tetragonal intermetallic NbRuAl2 in I-4m2, #119 / DFT (PBEsol) / frequency of the lowest Γ-point optical mode (negative values denote imaginary frequencies) 140.4 cm-1
trigonal I1 K1 Mg1 Ni1 O6 in P312, #149, (11-20) slab, 10.4 Å film / DFT (PBEsol) (remark: doubtful) / surface energy 0.50 J/m^2